With r2SCAN, we obtain for tetragonal indium monobismuthide (P4/nmm) (remark: doubtful: the k-mesh, or the interpolation on it, may be too coarse) a near-Fermi-level density of states (DOS, window half-width ≈ 0.2 eV) of 0.233 states/eV per atom and a mean magnitude of the group velocity on the Fermi surface of 6.120 10⁵ m/s. Calculations on tetragonal IrRb2Cl2Br4 (I4/mmm) (cell parameters taken from Cs2IrCl2Br4) with BLYP (remark: doubtful: the smearing may have much effect on the result) yield a near-Fermi-level density of states (DOS, window half-width ≈ 0.2 eV) of 0.984 states/eV per atom, an electron spin polarization in an energy window around EF of -38.77 % and a largest local magnetic moment (spin contribution) of 0.381 Bohr magnetons. With PBEsol, we obtain for tetragonal CoRu4V5 (P4/mmm) (remark: doubtful: the average over energy may be far from the value at the Fermi level itself, and can even change the other way) a near-Fermi-level density of states (DOS, window half-width ≈ 0.2 eV) of 1.339 states/eV per atom. Calculations on B11 TiAu (P4/nmm) (+3% biaxial strain in the (110) plane, other dimensions held) with AM05 yield a near-Fermi-level density of states (DOS, window half-width ≈ 0.2 eV) of 0.550 states/eV per atom, a mean magnitude of the group velocity on the Fermi surface of 3.883 10⁵ m/s, an E(ε) − E(0) of 32.71 meV per atom and an average in-plane stress (tensile positive) of 9.724 GPa. With OFR2, we obtain for rhombohedral ZrKS2 (R-3m) a near-Fermi-level density of states (DOS, window half-width ≈ 0.2 eV) of 0.443 states/eV per atom and a mean magnitude of the group velocity on the Fermi surface of 4.729 10⁵ m/s. Calculations on dhcp aluminium (ε_biax = +2.25% in the (0001) plane) with r2SCAN yield a near-Fermi-level density of states (DOS, window half-width ≈ 0.2 eV) of 0.353 states/eV per atom, a mean magnitude of the group velocity on the Fermi surface of 13.75 10⁵ m/s, an E(ε) − E(0) of 9.294 meV per atom and an average in-plane stress (tensile positive) of 3.592 GPa. Calculations on CaIr2In2 (I4/mmm) (+2% uniaxial strain along [001]) with v2-sregTM yield a near-Fermi-level density of states (DOS, window half-width ≈ 0.2 eV) of 0.453 states/eV per atom. Calculations on cubic AlFeCu2 (Fm-3m) with TM (remark: not the ground state) yield a near-Fermi-level density of states (DOS, window half-width ≈ 0.2 eV) of 0.806 states/eV per atom, a mean magnitude of the group velocity on the Fermi surface of 3.708 10⁵ m/s, an electron spin polarization in an energy window around EF of -63.07 % and a largest local magnetic moment (spin contribution) of 2.672 Bohr magnetons. Calculations on tetragonal Ni2PdPt2Fe5 (P4/mmm) (ε_biax = +2.4% in the (100) plane) with PBEsol yield a near-Fermi-level density of states (DOS, window half-width ≈ 0.2 eV) of 0.733 states/eV per atom, an electron spin polarization in an energy window around EF of -50.98 %, a largest local magnetic moment (spin contribution) of 2.809 Bohr magnetons and an average in-plane stress (tensile positive) of 9.675 GPa. With WC, we obtain for a freestanding sheet of WNbTe4 (in-plane uniaxial ε = +2%, ⊥ shortest lattice translation, other dimensions kept constant) a near-Fermi-level density of states (DOS, window half-width ≈ 0.2 eV) of 0.681 states/eV per atom. Calculations on tetragonal FeRh4La2Sb3 (P-4m2) (cell parameters taken from La2Rh4FeAs3) with r2SCAN yield a near-Fermi-level density of states (DOS, window half-width ≈ 0.2 eV) of 0.530 states/eV per atom, an electron spin polarization in an energy window around EF of -22.00 %, a shear modulus (VRH average) of 61.56 GPa, a Hill Young's modulus EH of 169.3 GPa, a second-order elastic constant C11 of 291.9 GPa and a second-order elastic constant C12 of 162.9 GPa. With LDA, we obtain for tetragonal In2Ni3PdZr2 (P-4m2) a near-Fermi-level density of states (DOS, window half-width ≈ 0.2 eV) of 0.755 states/eV per atom. Calculations on orthorhombic Zn4FeRu (Pmmm) with r²SCAN-L yield a near-Fermi-level density of states (DOS, window half-width ≈ 0.2 eV) of 0.508 states/eV per atom, an electron spin polarization in an energy window around EF of -24.64 % and a largest local magnetic moment (spin contribution) of 2.308 Bohr magnetons. Calculations on monoclinic GaMg (C2/m) (+1.6% uniaxial deformation along [001]) with PBEsol yield a near-Fermi-level density of states (DOS, window half-width ≈ 0.2 eV) of 0.388 states/eV per atom, a mean magnitude of the group velocity on the Fermi surface of 10.62 10⁵ m/s and a σ_uniaxial (tensile > 0) of 1.302 GPa. Calculations on cubic MoTaNb2 (Fm-3m) with LDA yield a near-Fermi-level density of states (DOS, window half-width ≈ 0.2 eV) of 1.018 states/eV per atom and a mean magnitude of the group velocity on the Fermi surface of 6.214 10⁵ m/s. With r2SCAN, we obtain for orthorhombic Ni2LaGe (Cmcm) (ε_biax = +0.8% in the (001) plane) a near-Fermi-level density of states (DOS, window half-width ≈ 0.2 eV) of 0.709 states/eV per atom, an E(ε) − E(0) of 1.007 meV per atom and an average in-plane stress (tensile positive) of 1.166 GPa.